compound & space group & case & functional & remark & result & experimental value \\
\hline
Cr$_{3}$B$_{4}$ & Immm & no spin & DFT-r2SCAN & - & ΔH$_{f}$ -0.36 eV per atom & Cr3B4 (orthorhombic, Immm): formation enthalpy -281.2 kJ/mol (298 K) \\
Γ phase (Fe$_{4}$Zn$_{9}$) & - & (110)-oriented surface & DFT-r2SCAN & - & E$_{surf}$ 1.27 J/m² & - \\
TiNbB$_{4}$ & Immm & - & DFT-r2SCAN & - & net spin moment 0.00 μB/atom & - \\
SnGe$_{3}$ & P$\bar{4}$m2 & - & Meep, on r2SCAN & - & polarization extinction ratio (PER) of the wire grid at 193 nm 11.6 dB; wire-grid transmittance T at λ = 193 nm 30 % & - \\
Ca$_{3}$Si$_{9}$B$_{36}$C & R3m & - & DFT-r2SCAN & without LO-TO splitting & highest-frequency Γ mode without LO–TO splitting 1060 cm-1 & - \\
CsVTeO$_{6}$ & Imma & (013)-oriented surface & DFT-r2SCAN & may be polar & E$_{surf}$ 0.85 J/m² & - \\
LaY3Pt3Ag & Pmm2 & - & r2SCAN, with independent particles & - & 248 nm k value of the film 2.09; film n at 248 nm 1.81 & - \\
Fe$_{4}$RhGe & P4/mmm & - & DFT-r2SCAN & - & volume per atom 12.4 Å3/atom & - \\
Ga$_{2}$AlTe$_{3}$ & C2/m & temperature: 600, bands: hse06, carriers: holes, doping: 19 & AMSET without the carriers' screening of phonons (r2SCAN's bands fitted to HSE06's, with spin-orbit coupling) & - & S (AMSET, p = 10¹⁹ cm⁻³, T = 600 K) 440 uV/K; AMSET power factor S²σ at optimal hole doping at 600 K 10.0 μW/(cm K²); maximum p-type power factor along the best axis at 600 K from AMSET 16.3 μW/(cm K²); ratio of the maximum p-type power factor along the best axis to the worst-axis power factor at the same carrier concentration (AMSET, 600 K) 4.8; peak p-type ZT at 600 K with an assumed lattice thermal conductivity 0.47 & - \\
CuMgInTe$_{3}$ & Cm & - & DFT-HSE06 & - & aa component of the lattice thermal conductivity tensor at 300 K (phonon Boltzmann equation, DFT-HSE06) 4.98 W m⁻¹ K⁻¹; b-axis lattice thermal conductivity at 300 K (HSE06, phonon BTE) 6.98 W m⁻¹ K⁻¹; c-axis κ$_{l}$ at T = 300 K obtained by solving the BTE at the HSE06 level 4.86 W m⁻¹ K⁻¹; Λ$_{50}$ at 300 K (phonon BTE, HSE06) 104.7 nm; average lattice thermal conductivity without isotope scattering at 300 K from the Boltzmann transport equation using HSE06 5.76 W m⁻¹ K⁻¹; four-phonon scattering fraction for heat-carrying phonons at 300 K (BTE, HSE06) 17.5 % & - \\
ZrNbFe$_{4}$ & F$\bar{4}$3m & (111)-oriented surface & DFT-r2SCAN & - & E$_{surf}$ 2.49 J/m² & - \\
PtTe2 & P-3m1 & - & Meep, on r2SCAN+D4 & - & polarization extinction ratio (PER) of the wire grid at 248 nm 22.6 dB; wire-grid transmittance T at λ = 248 nm 44 % & - \\
Fe11O12 & P-1 & - & r2SCAN+U & - & ΔH$_{f}$ -1.47 eV per atom & - \\
SrW4O12 & Im-3m & (310) surface & r2SCAN+rVV10 & - & E$_{surf}$ 1.33 J/m² & - \\
BaBe$_{3}$O$_{4}$ & P$\bar{6}$2c & - & DFT-HSE06 & without LO-TO splitting & highest-frequency Γ mode without LO–TO splitting 966 cm-1 & - \\
BaCa$_{2}$Ge$_{4}$ & Immm & - & DFT-r2SCAN & - & ΔH$_{f}$ -0.67 eV per atom & - \\
TiGeO3 & R-3 & - & r2SCAN+rVV10 & - & mean free path above which phonons carry half of the heat at 300 K (Boltzmann transport, r²SCAN) 150.7 nm; r2SCAN-BTE orientationally averaged lattice thermal conductivity at 300 K in the isotopically pure limit 12.00 W m⁻¹ K⁻¹; four-phonon (4ph) share of scattering among the phonons responsible for heat transport at 300 K from the Peierls–Boltzmann equation in r2SCAN 6.5 % & - \\
K$_{2}$Sb$_{3}$Te$_{6}$ & C2/m & wavelength: 633, thickness: 10 & r2SCAN+rVV10, for the best-conducting or the mean polarisation & above a zero of ε1 at 0.59 eV that is too damped to count & lowest plasmon energy (best-conducting or mean polarization) 6.29 eV & - \\
MgZnS$_{2}$ & Pna2$_{1}$ & wavelength: 355, thickness: 2000, diameter: 80, bias: 5, gap: HSE06, bands: semilocal & HSE06, without spin-orbit coupling & - & calculated photodiode E$_{g}$ 3.97 eV & - \\
CdSnF$_{6}$ & R$\bar{3}$ & temperature: 300 & Boltzmann equation in PET-OMat, on a structure that the potential relaxed and DFT didn't & - & direction-averaged lattice thermal conductivity at 300 K from the phonon BTE with a machine-learning interatomic potential 1.89 W m⁻¹ K⁻¹; lattice thermal conductivity (LTC) along the highest-LTC direction, MLFF-based BTE, 300 K 2.34 W m⁻¹ K⁻¹; min. principal κ$_{L}$ (300 K, BTE, MLIP) 1.67 W m⁻¹ K⁻¹; highest-to-lowest directional ratio of lattice thermal conductivity κ$_{l}$ at 300 K obtained by solving the BTE with a machine learning potential (MLP) 1.40; Tr(κ$_{L}$)/3 of the isotope-pure crystal at 300 K from the phonon Boltzmann equation with an ML interatomic potential 1.90 W m⁻¹ K⁻¹; mean relative phonon linewidth at 300 K (BTE, machine-learning potential) 6.46 % & - \\
Ce$_{4}$ZrO$_{10}$ & R$\bar{3}$m & - & r2SCAN+rVV10 & - & ΔH$_{f}$ -3.75 eV per atom & - \\
Ti$_{2}$NCl$_{2}$ & P$\bar{3}$m1 & - & DFT-r2SCAN & - & r2SCAN electron-phonon resistivity at 300 K in the lowest-resistivity direction 22.22 μΩ·cm & - \\
TaSb$_{3}$O$_{7}$ & P$\bar{1}$ & - & r2SCAN+rVV10 & - & volume per atom 14.6 Å3/atom & - \\
BeSO$_{4}$·4H$_{2}$O & I$\bar{4}$c2 & - & r2SCAN+rVV10 & - & ΔH$_{f}$ -1.40 eV per atom & formation enthalpy -2412 kJ/mol for BeSO4(H2O)4 (298 K) \\
NbRh$_{7}$ & Fm$\bar{3}$m & - & DFT-r2SCAN & - & net spin moment 0.00 μB/atom & - \\
CaRh5As2 & Immm & - & DFT-r2SCAN & - & ΔH$_{f}$ -0.56 eV per atom & - \\
SrCu$_{2}$Ga & R$\bar{3}$m & - & DFT-r2SCAN & - & root-mean-square band velocity at E$_{F}$ 7.50 10⁵ m/s; plasma frequency along the a axis 6.87 eV; ω$_{p}$ (E ∥ b) 6.87 eV; Drude plasma frequency for E ∥ c 2.39 eV & - \\
Ga$_{4}$Se$_{3}$S$_{2}$ & C2/m & - & isotropic Eliashberg theory in PBEsol & - & superconducting transition temperature from isotropic Eliashberg theory 1.0 K & - \\
SrV$_{4}$O$_{10}$ & P$\bar{1}$ & - & DFT-r2SCAN & - & shear modulus 46 GPa; Young's modulus 121 GPa & - \\
Mg2Pt2Ga & Immm & - & r2SCAN, from the Fermi surface & - & mean intraband plasma frequency 6.74 eV & - \\
LiTiO$_{2}$ & I4$_{1}$/amd & (100)-oriented surface & DFT-r2SCAN & - & E$_{surf}$ 1.13 J/m² & - \\
Zn$_{2}$GaO$_{2}$N & Cmc2$_{1}$ & (190)-oriented surface & DFT-r2SCAN & - & E$_{surf}$ 1.42 J/m² & - \\